HSE06+D3(BJ) run on Bi3AsS3Te3 (Pm) finished: calculated smallest valence-to-conduction band gap at the same k-point = 0.635 eV, m_h* (harmonic average over directions) = 0.161 m₀
DFT-PBEsol run on IrAgCu2 (Pmm2) finished: mean density of states in a window of roughly ±0.2 eV centred on E_F = 0.773 states/eV per atom, mean magnitude of the group velocity on the Fermi surface = 3.416 10⁵ m/s, G_Hill = 49.50 GPa, Hill-averaged Young's modulus = 136.8 GPa, Drude plasma energy ħω_p averaged over directions = 5.278 eV, direction-averaged resistivity scaling figure of merit (ρ_0λ) = 8.632 10⁻¹⁶ Ω m²
vdW-DF-C09 run on GaAlN2 (Pmmn) finished: V/N = 9.1 Å³ per atom
PBEsol+U run on Cu5AgO2 (Cm) (remark: doubtful: it includes the strain energy of another functional's geometry) finished: enthalpy of mixing ΔH_mix from the P-31m end members Ag3O and Cu3O = 32.12 meV atom⁻¹
MACE-MPA-0 (machine-learned potential) run on Cu2SnGeP4 (I-4) finished: elastic stiffness coefficient c44 = 32.91 GPa, polycrystalline Poisson's ratio ν (Hill average) = 0.335
N12 run on AuInSn2 (P4/mmm) finished: calculated energy band gap = 0.00 eV
r2SCAN+D4 run on AgCuZnSiTe4 (I-4) finished: E_f = -0.20 eV per atom
DFT-HSE06 run on ScB4N5 (I-4m2) finished: calculated energy band gap = 0.87 eV